compound & symmetry & case & theory & remark & result \\
\hline
orthorhombic Ba1 K1 La1 O12 Sr1 Ti4 & Amm2 & - & HSE06 & - & formation enthalpy -3.21 eV/atom \\
tetragonal C8 Hf6 In5 O4 Sc13 Sr4 & I4/mmm & - & r2SCAN & - & net spin moment 0.00 Bohr magnetons per atom \\
rhombohedral Cl6 Li2 Ti1 & R$\bar{3}$ & - & HSE06 & - & calculated energy gap 3.41 eV \\
monoclinic As1 B5 Be1 Li1 & C2/m & - & HSE06 & - & calculated E$_g$ (direct) 3.35 eV \\
orthorhombic Lu2 Ni1 Si6 & Cmmm & - & r2SCAN & - & cell volume per atom 16.5 Å3/atom \\
CaCdO2 & I41/amd & O vacancy & the study of a defect in HSE06 (with r²SCAN's lattice and size correction) & - & donor ionisation energy E$_C$ − E$_D$ calculated with HSE06 0.56 eV; HSE06-calculated depth of the deepest anion vacancy defect level, measured from the nearer of the VBM and CBM 0.88 eV \\
orthorhombic La1 Si2 Te1 Y2 & Pmmn & (001) surface plane & r2SCAN & - & E$_{vac}$ − E$_F$ 3.41 eV \\
Ge7Si9 & P1 & - & the study of doping limits (r²SCAN, against HSE06's band edges) & - & n-type doping limit below the CBM -0.67 eV; p-type pinning energy relative to the VBM -1.53 eV; minimum of the electron and hole doping limits -1.53 eV \\
tetragonal Ca1 Ir2 Si2 & P4/nmm & - & r2SCAN & - & net spin moment 0.00 Bohr magnetons per atom \\
BaScSi3 & P6/mmm & - & r²SCAN+rVV10 & - & formation enthalpy -0.42 eV/atom \\
triclinic F4 La2 Li1 O8 Ta2 Y1 & P$\bar{1}$ & - & HSE06 & - & calculated energy gap 5.96 eV \\
orthorhombic Nb9 O16 Rb4 & Fmm2 & (100) surface plane & r2SCAN & - & E$_{vac}$ − E$_F$ 2.18 eV \\
PrRh4Hg2B2 & P6/mmm & - & r2SCAN & 4f moments left out & net spin moment 0.00 Bohr magnetons per atom \\
orthorhombic Ca1 K2 O4 Si1 & Pca2$_1$ & - & HSE06 & - & calculated E$_g$ (direct) 5.33 eV \\
spinel cadmium thioaluminate & Fd$\bar{3}$m & (311) surface plane, another cut of the same face & r²SCAN+rVV10 & - & γ$_{surf}$ 0.91 J/m2 \\
cubic Co1 Li1 O8 V4 & F$\bar{4}$3m & - & r2SCAN & - & net spin moment 0.29 Bohr magnetons per atom \\
BiRhO3 & Cmcm & - & r2SCAN & - & ρ 9.81 g/cm^3; formation energy ΔE$_{cp}$ relative to the most competing phases 1 meV per atom; cohesive energy 4.35 eV/atom \\
alpha-Ga4GeO8 & C2/m & - & r2SCAN & - & ε$_∞$ (r2SCAN) 3.62 \\
Fe8BeBAs4 & I422 & - & r2SCAN & - & bulk modulus B$_0$ 118 GPa \\
cubic Ru1 Si31 & I$\bar{4}$3m & - & r2SCAN & - & formation enthalpy 0.03 eV/atom \\
AgSb2O6 & C2/c & - & r2SCAN & - & net spin moment 0.00 Bohr magnetons per atom \\
monoclinic Ac2 Ag1 Li1 O4 & P2$_1$ & - & r2SCAN & - & cell volume per atom 15.5 Å3/atom \\
monoclinic Cd1 Cu1 Mg1 Rh1 Sb2 & Cc & (11$\bar{1}$) surface plane & RPBE & - & RPBE-calculated hydrogen adsorption energy ΔE_H* -0.17 eV \\
cubic La2 O7 Te2 & Fd$\bar{3}$m & - & HSE06 & - & calculated energy gap 2.39 eV \\
tetragonal As1 Au5 Cu1 & P4/mmm & - & PBEsol & - & shear modulus G 26 GPa; Young's modulus 73 GPa \\
tetragonal H4 Li1 Y1 & P$\bar{4}$2c & - & r2SCAN & - & calculated energy gap 2.64 eV \\
hexagonal Hf4 N4 Tl3 Zr2 & P$\bar{6}$m2 & - & r2SCAN & - & formation enthalpy -1.16 eV/atom \\
Lu3CuSiSe7 & P63 & (10-12) surface & r2SCAN & - & γ$_{surf}$ 0.63 J/m2 \\
monoclinic Fe1 Mg1 N4 Si2 & P2$_1$ & - & r2SCAN & - & ρ 3.81 g/cm^3; formation energy ΔE$_{cp}$ relative to the most competing phases 45 meV per atom; cohesive energy 5.40 eV/atom \\
monoclinic CsAlO$_2$ (cesium aluminate) & C2/c & - & HSE06 & - & calculated energy gap 5.41 eV \\
monoclinic Ag1 Sm1 Te2 & P2$_1$/c & - & r²SCAN+rVV10 & - & cell volume per atom 28.4 Å3/atom \\
Ba3Ge4Se & I4/mcm & - & r2SCAN & - & formation enthalpy -1.09 eV/atom \\